First-principles data

| crystal | symmetry | case | method | remark | result |
|---|---|---|---|---|---|
| Ag$_{4}$Al$_{3}$La$_{2}$Zn | C222 | - | optPBE-vdW | - | density of electronic states g(E) within roughly 0.4 eV on either side of the Fermi level 0.689 states/eV per atom |
| ordered RuGe$_{0.125}$Si$_{0.875}$ | P4/mmm | antimony substituting for silicon (Sb$_\text{Si}$) (site 5 of 5), x_Sb = 14.3% | LAK | - | density of electronic states g(E) within roughly 0.4 eV on either side of the Fermi level 0.246 states/eV per atom |
| C$_{8}$Si$_{7}$Ta | Cm | neutral silicon-site vacancy (V$_\text{Si}$) (site 6 of 7), 32-atom host supercell | DFT-HSE06 | - | density of electronic states g(E) within roughly 0.4 eV on either side of the Fermi level 0.128 states/eV per atom |
| Ba$_{6}$PtSb$_{2}$ | P31m | - | DFT-r2SCAN | - | density of electronic states g(E) within roughly 0.4 eV on either side of the Fermi level 0.892 states/eV per atom |
| MgY4Rh5 | P4/mmm | neutral Y vacancy (14-fold site), 40-atom cell | optB88-vdW | - | density of electronic states g(E) within roughly 0.4 eV on either side of the Fermi level 0.480 states/eV per atom |
| InSc$_{2}$Se | R-3m | gallium substituting for indium (Ga$_\text{In}$), 1 out of 7 | DFT-HSE06 | - | density of electronic states g(E) within roughly 0.4 eV on either side of the Fermi level 0.396 states/eV per atom |
| In$_{3}$MgSr | F222 | - | BLYP | - | density of electronic states g(E) within roughly 0.4 eV on either side of the Fermi level 0.355 states/eV per atom |
| AgAu$_{8}$Pd$_{2}$ | C2/m | - | optB88-vdW | - | density of electronic states g(E) within roughly 0.4 eV on either side of the Fermi level 0.307 states/eV per atom |
| ordered Sn$_{0.3}$Ge$_{0.6}$Si$_{0.1}$ | Cm | lead substituting for tin (Pb$_\text{Sn}$) (site 1 of 3), 1 out of 9 | SOGGA | - | density of electronic states g(E) within roughly 0.4 eV on either side of the Fermi level 0.072 states/eV per atom |
| Co3NiP4 | Pm | neutral Ni vacancy, 32-atom cell | DFT (LDA) | - | density of electronic states g(E) within roughly 0.4 eV on either side of the Fermi level 0.526 states/eV per atom |
| Al$_{3}$CoPt$_{2}$ | P4/mmm | - | BLYP | - | density of electronic states g(E) within roughly 0.4 eV on either side of the Fermi level 0.454 states/eV per atom |
| CGe$_{3}$Si$_{3}$Sn | Pmm2 | neutral carbon-site vacancy (V$_\text{C}$), 32-atom host supercell | DFT-r2SCAN | - | density of electronic states g(E) within roughly 0.4 eV on either side of the Fermi level 0.212 states/eV per atom |
| HfTe$_{6}$TiZr | P3m1 | neutral tellurium-site vacancy (V$_\text{Te}$) (site 1 of 6), 36-atom host supercell | optB88-vdW | - | density of electronic states g(E) within roughly 0.4 eV on either side of the Fermi level 0.478 states/eV per atom |
| Al$_{4}$IrNi$_{2}$Ru | R-3m | neutral iridium-site vacancy (V$_\text{Ir}$), 32-atom host supercell | r²SCAN+SOC | - | density of electronic states g(E) within roughly 0.4 eV on either side of the Fermi level 0.387 states/eV per atom |
| Hf3Zr2Se7Te3 | P3m1 | I substituting for Se (site 6 of 7), 1 in 21 | rev-vdW-DF2 | - | density of electronic states g(E) within roughly 0.4 eV on either side of the Fermi level 0.247 states/eV per atom |
| NiSe$_{8}$Zn$_{5}$ | F-43m | - | DFT-PBEsol | - | density of electronic states g(E) within roughly 0.4 eV on either side of the Fermi level 0.692 states/eV per atom |
| BiPd$_{5}$Se$_{2}$ | - | isolated sheet | r²SCAN+SOC | - | density of electronic states g(E) within roughly 0.4 eV on either side of the Fermi level 0.547 states/eV per atom |
| Cl$_{2}$OOs | Immm | - | r²SCAN+D3(BJ) | doubtful | density of electronic states g(E) within roughly 0.4 eV on either side of the Fermi level 0.247 states/eV per atom |
| O$_{2}$Pb | Pnma | cobalt substituting for lead (Co$_\text{Pb}$), 1 out of 8 | HSEsol | - | density of electronic states g(E) within roughly 0.4 eV on either side of the Fermi level 0.011 states/eV per atom; net spin magnetisation per cell 1 Bohr magnetons; maximum local spin moment 0.906 Bohr magnetons |
| Fe$_{4}$Ni$_{7}$Pt$_{3}$ | P4/mmm | cobalt substituting for iron (Co$_\text{Fe}$) (site 2 of 2), x_Co = 25% | DFT-r2SCAN | - | density of electronic states g(E) within roughly 0.4 eV on either side of the Fermi level 0.905 states/eV per atom; degree of spin polarisation around E$_{F}$ -60.25 %; net spin magnetisation per cell 16.87 Bohr magnetons; maximum local spin moment 2.988 Bohr magnetons |
| CdGa$_{11}$Sc$_{4}$ | P4/mmm | intermediate pair | DFT-PBEsol | - | density of electronic states g(E) within roughly 0.4 eV on either side of the Fermi level 0.347 states/eV per atom; E(pair) − E(isolated defects) 0.007 eV |
| CoInIrSc | F-43m | yttrium substituting for scandium (Y$_\text{Sc}$), 1 out of 8 | vdW-DF3-opt2 | - | density of electronic states g(E) within roughly 0.4 eV on either side of the Fermi level 0.450 states/eV per atom |
| CTaTi | R3m | neutral carbon-site vacancy (V$_\text{C}$) (site 1 of 2), 24-atom host supercell | DFT-PBEsol | - | density of electronic states g(E) within roughly 0.4 eV on either side of the Fermi level 0.657 states/eV per atom |
| GePdTi | P-62m | niobium substituting for palladium (Nb$_\text{Pd}$), x_Nb = 5.56% | DFT-r2SCAN | - | density of electronic states g(E) within roughly 0.4 eV on either side of the Fermi level 0.564 states/eV per atom |